fluorite-type PtIn2(111) on fcc Cu(111), coincidence cell 2
functional: r2SCAN+rVV10
work of separation W_sep: 2.14 J/m^2
smallest cross-interface atomic separation: 2.47 angstrom
work function difference (PtIn2 minus Cu): -0.700 eV

Fddd TiSi2(001) on Fm-3m TaN(100), fit 2
functional: r2SCAN+rVV10
work of separation W_sep: 2.63 J/m^2
smallest cross-interface atomic separation: 2.12 angstrom
work function difference (TiSi2 minus TaN): 0.571 eV

Fm-3m CeO2(111) on Fm-3m MgSe(100)
functional: r2SCAN+rVV10
work of separation W_sep: 0.530 J/m^2
smallest cross-interface atomic separation: 2.11 angstrom
interfacial dipole: -0.627 eV

I4/mmm Bi2O2Se(112) on Cmcm KCuO2(010)
functional: r2SCAN+rVV10
work of separation W_sep: 0.573 J/m^2
smallest cross-interface atomic separation: 2.46 angstrom
interfacial dipole: 2.35 eV

orthorhombic YGe3(010) on cubic CdSe(100)
functional: r2SCAN+rVV10
remark: this method failed a lab check: work of separation
work of separation W_sep: 1.55 J/m^2

tetragonal BaNb4O6(001) on tetragonal TiAl3(001)
functional: r2SCAN+rVV10
work of separation W_sep: 2.03 J/m^2
smallest cross-interface atomic separation: 2.04 angstrom
work function difference (BaNb4O6 minus TiAl3): -0.982 eV

Pmmn CuTe(001) on Pnma TiSi(001), fit 2
functional: r2SCAN+rVV10
work of separation W_sep: 0.852 J/m^2
smallest cross-interface atomic separation: 2.70 angstrom
work function difference (CuTe minus TiSi): 0.831 eV

hexagonal CdSe(11-20) on trigonal Te(10-10)
functional: r2SCAN+rVV10
work of separation W_sep: 0.215 J/m^2
smallest cross-interface atomic separation: 3.32 angstrom
interfacial dipole: 0.158 eV

I4/mmm Ba2ZrS4(001) on F-43m GaAs(100)
functional: r2SCAN+rVV10
work of separation W_sep: 0.598 J/m^2
smallest cross-interface atomic separation: 2.35 angstrom
interfacial dipole: -1.76 eV

C49 ZrSi2(010) on SiO2(101) [P43212], coincidence cell 3
functional: r2SCAN+rVV10
remark: this method failed a lab check: work of separation
work of separation W_sep: 2.15 J/m^2

fcc Au(110) on hexagonal Ru(10-10), coincidence cell 3
functional: r2SCAN+rVV10
work of separation W_sep: 3.30 J/m^2
smallest cross-interface atomic separation: 2.65 angstrom
work function difference (Au minus Ru): 0.221 eV

orthorhombic Nb2B3(010) on tetragonal MoO2(100)
functional: r2SCAN+rVV10
work of separation W_sep: 3.14 J/m^2
smallest cross-interface atomic separation: 2.04 angstrom
work function difference (Nb2B3 minus MoO2): -2.19 eV

hexagonal YCu5(10-10) on monoclinic Ta2O5(100)
functional: r2SCAN+rVV10
remark: this method failed a lab check: work of separation
work of separation W_sep: 1.74 J/m^2

orthorhombic K2Se3(100) on trigonal La2O2S(01-11)
functional: r2SCAN+rVV10
work of separation W_sep: 0.371 J/m^2
smallest cross-interface atomic separation: 2.46 angstrom
interfacial dipole: 0.581 eV

cubic NaBr(110) on tetragonal Nd2O2Te(103)
functional: r2SCAN+rVV10
work of separation W_sep: 0.604 J/m^2
smallest cross-interface atomic separation: 2.32 angstrom
interfacial dipole: -0.442 eV

fluorite-type NiSi2(110) on cubic BeSe(110)
functional: r2SCAN+rVV10
remark: this method failed a lab check: work of separation
work of separation W_sep: 0.607 J/m^2

bcc Na(100) on orthorhombic CoB(110)
functional: r2SCAN+rVV10
work of separation W_sep: 1.81 J/m^2
smallest cross-interface atomic separation: 2.61 angstrom
work function difference (Na minus CoB): -2.55 eV

half-Heusler NbFeSb(100) on kesterite Cu2ZnGeTe4(001)
functional: r2SCAN+rVV10
work of separation W_sep: 2.61 J/m^2
smallest cross-interface atomic separation: 2.34 angstrom

tetragonal Sn(101) on orthorhombic ZrPtGe(001)
functional: r2SCAN+rVV10
work of separation W_sep: 2.26 J/m^2
smallest cross-interface atomic separation: 2.64 angstrom
work function difference (Sn minus ZrPtGe): -0.650 eV

Pm-3n Cr3Si(100) on Fm-3m TiN(100)
functional: r2SCAN+rVV10
work of separation W_sep: 2.54 J/m^2
smallest cross-interface atomic separation: 1.90 angstrom
work function difference (Cr3Si minus TiN): 1.29 eV

Pnma SrZnO2(001) on Pnnm FeAs2(010)
functional: r2SCAN+rVV10
work of separation W_sep: 1.06 J/m^2
smallest cross-interface atomic separation: 1.84 angstrom
interfacial dipole: -1.65 eV

P21/c LaTaO4(001) on P-43m Cu3VSe4(110), fit 2
functional: r2SCAN+rVV10
work of separation W_sep: 0.960 J/m^2
smallest cross-interface atomic separation: 1.87 angstrom
interfacial dipole: -0.877 eV

cubic ZnSe(110) on tetragonal CuGaSe2(101), coincidence cell 2
functional: r2SCAN+rVV10
work of separation W_sep: 0.331 J/m^2
smallest cross-interface atomic separation: 2.32 angstrom
interfacial dipole: 0.0383 eV

rhombohedral Bi2Te2Se(0001) on hexagonal CdS(0001)A
functional: r2SCAN+rVV10
work of separation W_sep: 0.364 J/m^2
smallest cross-interface atomic separation: 3.19 angstrom
interfacial dipole: -0.524 eV

hexagonal GaN(0001)A on orthorhombic SrH2(001)
functional: r2SCAN+rVV10
work of separation W_sep: 1.45 J/m^2
smallest cross-interface atomic separation: 1.03 angstrom

orthorhombic Na2PtO2(001) on cubic Si(110)
functional: r2SCAN+rVV10
work of separation W_sep: 0.569 J/m^2
smallest cross-interface atomic separation: 3.01 angstrom
interfacial dipole: -2.25 eV

cubic NiAl(110) on orthorhombic Si2N2O(110)
functional: r2SCAN+rVV10
remark: this method failed a lab check: work of separation
work of separation W_sep: 1.71 J/m^2

tetragonal Mn2Au(001) on orthorhombic P2O5(100)
functional: r2SCAN+rVV10
remark: this method failed a lab check: work of separation
work of separation W_sep: 0.267 J/m^2

CsCl-type LiTl(110) on orthorhombic NiSi(001), coincidence cell 2
functional: r2SCAN+rVV10
work of separation W_sep: 1.80 J/m^2
smallest cross-interface atomic separation: 2.47 angstrom
work function difference (LiTl minus NiSi): -0.956 eV

R-3m B6P(10-11) on P-4m2 CdZnTe2(112) [zincblende (110)]
functional: r2SCAN+rVV10
work of separation W_sep: 1.34 J/m^2
smallest cross-interface atomic separation: 2.18 angstrom
interfacial dipole: 1.44 eV

orthorhombic RuP2(101) on tetragonal ZrO2(001)
functional: r2SCAN+rVV10
work of separation W_sep: 1.28 J/m^2
smallest cross-interface atomic separation: 1.69 angstrom
interfacial dipole: 0.455 eV

δ-ZnCl2(100) on orthorhombic InI(001)
functional: r2SCAN+rVV10
work of separation W_sep: 0.513 J/m^2
smallest cross-interface atomic separation: 2.60 angstrom
interfacial dipole: 1.04 eV